Calculated properties

MACE-MPA-0 (machine-learned potential) predicts that C4 Hf1 P1 Ti4 in I4/mmm has a volume of 12 Å³/atom.
DFT-LDA gives Al1 Pd2 Pt2 in I4/mmm (+2% uniaxial strain along [100]) an electronic density of states near the Fermi level (within about 0.2 eV) of 1.013 states/eV per atom.
WC gives La2 O7 Sn2 in Fd-3m (-2% uniaxial strain along [001]) a direction-averaged hole mass m_h (harmonic mean) of 1.005 m_e.
r2SCAN+rVV10 gives L10 TiRh (+2% biaxial strain in the (001) plane) (remark: doubtful) an energy relative to the unstrained structure of 6.348 meV per atom.
MACE-MPA-0 (machine-learned potential) gives C2 Cs1 Pd1 Rb1 in P3m1 an incompressibility of 33 GPa.
DFT (r2SCAN) gives Al3 Co3 Mo1 Ta1 in Pmm2 a net spin moment of 0.6 μB per atom.
rev-vdW-DF2 predicts that Hf1 Mo2 O8 in P-3m1 has a volume of 16 Å³/atom.
rev-vdW-DF2 gives Br2 Ge1 La2 in P-3m1 an E_form of -1.7 eV per atom.
DFT (PBEsol) gives Hf2TlC MAX phase (-3% uniaxial strain along [0001]) an electronic density of states near the Fermi level (within about 0.2 eV) of 0.258 states/eV per atom, an energy relative to the unstrained structure of 12.96 meV per atom and a uniaxial stress (+ tensile, − compressive) of -7.535 GPa.
DFT-LDA gives Al4 Co1 Ni2 Ti1 in P4/mmm (remark: doubtful: it includes the strain energy of another functional's geometry) an E_form of -0.5 eV per atom.
CHGNet 0.3.0 (machine-learned potential) predicts that Cs2 F6 Re1 in P-3m1 has a volume of 20 Å³/atom.
DFT (PBEsol) predicts that CrNiAl2 in P4/mmm (remark: without LO-TO splitting) has a highest optical phonon frequency at Γ of 340 cm⁻¹.
MACE-MPA-0 (machine-learned potential) gives Fe1 Mn5 Pt6 in C2/m a polycrystalline shear modulus in the Voigt-Reuss-Hill approximation of 64.08 GPa, a polycrystalline Young's modulus (Hill) of 169.6 GPa, a VRH Poisson's ratio of 0.323, an aggregate compressional wave velocity V_P of 4.190 km s⁻¹, a transverse elastic wave velocity in the polycrystal of 2.142 km s⁻¹ and a Θ_D (elastic) of 290.5 K.
DFT (PBEsol) predicts that In1 Sc1 Se2 in R-3m (on the lattice of DyInSe2) (remark: doubtful: the gap is so narrow that the bands may be crossed or inverted) has a calculated electronic band gap of 0.1 eV.
mBEEF predicts that Sc3TiSn2N2 in P3m1 (-1.6% biaxial strain in the (0001) plane) has an electronic density of states near the Fermi level (within about 0.2 eV) of 0.373 states/eV per atom.
rVV10 predicts that Br1 C3 Cl3 N2 S3 in P2_1/m has a volume of 21 Å³/atom.
DFT (PBEsol) predicts that Zr4NbC4 in I4/m has a lowest q = 0 optical phonon frequency ν_opt (minus sign if imaginary) of 177.2 cm⁻¹.
hybrid DFT (HSE06) predicts that Ca2Ti2S3O3 in Fmm2 (remark: doubtful) has a direction-averaged hole mass m_h (harmonic mean) of 0.472 m_e.
SevenNet-0 (machine-learned potential) predicts that zeta-Mn2N has a volume of 10 Å³/atom.
PET-OMat-S (machine-learned potential) gives Co1 Fe3 Ir5 Ni1 in Pm a polycrystalline shear modulus in the Voigt-Reuss-Hill approximation of 124.5 GPa, a polycrystalline Young's modulus (Hill) of 306.2 GPa, a VRH Poisson's ratio of 0.230, an aggregate compressional wave velocity V_P of 4.709 km s⁻¹, a transverse elastic wave velocity in the polycrystal of 2.789 km s⁻¹ and a Θ_D (elastic) of 391.9 K.
DFT (r2SCAN) gives Ba3CaLa2N4 in Pm (at 3 GPa) a distance from La to its farthest first-shell neighbor of 2.661 Å and a relative volume change of -8.299 %.
DFT (r2SCAN) gives In1 Lu1 Sc2 Se8 Tl4 in C2/m a reflectance (589 nm) of 31.53 %, an index of refraction n for 589 nm light of 3.547, a k (589 nm) of 0.213, an index of refraction n for 193 nm light of 1.158 and a k (193 nm) of 2.010.
DFT (r2SCAN) predicts that Mo5 Nb1 Ti2 in P4_2/mmc has a volume of 16 Å³/atom.
DFT (r2SCAN) predicts that Al4 Bi3 In2 P3 in P3m1 has an electronic density of states near the Fermi level (within about 0.4 eV) of 0.123 states/eV per atom.